DFT results

formula	space group	functional	near-Fermi-level density of states (DOS, window half-width ≈ 0.2 eV) [states/eV per atom]
ordered TiIn0.8Al0.2	No. 123	HSE12s	0.492
ScTiO	No. 129	r²SCAN	0.722